V-Au compound VAu4 in C2/m, (100)-plane biaxial strain: +3% / HSE / magnetization M 0.00 μB/atom; vs expt.: unstrained VAu4 (phase not stated): saturation moment per atom = 0.166 μB (4.2 K, at 44 kOe, ordered by annealing under compression)